{"formula": "Ta3Ge2C2", "sg": "P-3m1", "xc": "r2SCAN", "mass density [g/cm3]": 11.94, "decomposition energy ΔEd (compound minus competing phases) [meV/atom]": 111, "crystal binding energy relative to isolated atoms [eV/atom]": 7.06, "electronic DOS g(EF) [per eV per atom]": 0.36}
{"formula": "Cd2SnO4", "sg": "Pbca, orthorhombic", "xc": "HSE06", "theoretical smallest valence-to-conduction band separation at the same k-point [eV]": 2.01, "theoretical energy gap including spin-orbit interaction [eV]": 2.01}
{"formula": "Ca3Y2Si3O12", "sg": "Ia-3d, cubic", "xc": "r2SCAN", "shear modulus G [GPa]": 59, "E [GPa]": 153}
{"formula": "AuInO2F2", "sg": "P2/m", "xc": "optB86b-vdW", "enthalpy of formation [eV/atom]": -1.40}
{"formula": "TiB2O5", "sg": "Pbcn, orthorhombic", "xc": "HSE06", "theoretical smallest valence-to-conduction band separation at the same k-point [eV]": 4.98}
{"formula": "W4Ni2Rh3Ir7", "sg": "P-4m2, tetragonal", "xc": "r2SCAN", "mass density [g/cm3]": 18.56, "decomposition energy ΔEd (compound minus competing phases) [meV/atom]": 83, "crystal binding energy relative to isolated atoms [eV/atom]": 6.95, "electronic DOS g(EF) [per eV per atom]": 0.89}
{"formula": "Ca23GeSb8(BO3)8", "sg": "P3", "case": "(01-11) surface", "xc": "r2SCAN", "surface energy γ [J m⁻²]": 0.92}
{"formula": "CrO(PO4)", "sg": "P4/n, tetragonal", "xc": "HSE06", "theoretical band gap [eV]": 3.45}
{"formula": "Sr4HfTi3O12", "sg": "I41/a, tetragonal", "xc": "HSE06", "mass density [g/cm3]": 5.85, "decomposition energy ΔEd (compound minus competing phases) [meV/atom]": 12}
{"formula": "Sr16UTa6TcO24N8", "sg": "P1, triclinic", "xc": "r2SCAN", "V/N [Å³/atom]": 14.9}
{"formula": "AgAlGeS4", "sg": "Pc, monoclinic", "xc": "HSE06", "net magnetization [μ_B/atom]": 0.00}
{"formula": "SnP2N4", "sg": "Cmm2", "xc": "r²SCAN+rVV10", "shear modulus G [GPa]": 72, "E [GPa]": 167}
{"formula": "KCuGe", "sg": "P213, cubic", "xc": "r2SCAN", "net magnetization [μ_B/atom]": 0.00}
{"formula": "ZnCoS2", "sg": "I-42d", "case": "neutral S vacancy, S-rich", "xc": "r2SCAN", "formation energy [eV]": 4.16}
{"formula": "HfP2S6", "sg": "R3, rhombohedral", "xc": "HSE06", "theoretical smallest valence-to-conduction band separation at the same k-point [eV]": 2.96}
{"formula": "Mg3Si4O10(O2)", "sg": "P-1, triclinic", "xc": "r²SCAN+rVV10", "mass density [g/cm3]": 2.77, "decomposition energy ΔEd (compound minus competing phases) [meV/atom]": 110, "crystal binding energy relative to isolated atoms [eV/atom]": 5.94}
{"formula": "YBi", "sg": "I4/mmm", "case": "no spin", "xc": "r2SCAN", "enthalpy of formation [eV/atom]": -0.95, "experimental value": "YBi (NaCl type, Fm-3m): formation enthalpy = -44 kcal/mol"}
{"formula": "HgZn3Te4", "sg": "Pmn21, orthorhombic", "xc": "r²SCAN+rVV10", "compression modulus [GPa]": 50}
{"formula": "BeAlVO4", "sg": "Pnma", "xc": "r2SCAN", "theoretical band gap [eV]": 0.75}
{"formula": "IrSiSe", "sg": "P21/c, monoclinic", "xc": "r2SCAN", "net magnetization [μ_B/atom]": 0.00}
{"formula": "RuAsSe", "sg": "P21/c, monoclinic", "xc": "r²SCAN+rVV10", "enthalpy of formation [eV/atom]": -0.50}
{"formula": "LuCo2B2", "sg": "I4/mmm, tetragonal", "case": "(105) slab, non-spin-polarized", "xc": "r2SCAN", "surface energy γ [J m⁻²]": 2.43}
{"formula": "W14O41(O2)", "sg": "P-1, triclinic", "xc": "r2SCAN", "net magnetization [μ_B/atom]": 0.00}
{"formula": "Y3ScO4(O2)2", "sg": "C2/m", "xc": "r²SCAN+rVV10", "V/N [Å³/atom]": 12.4}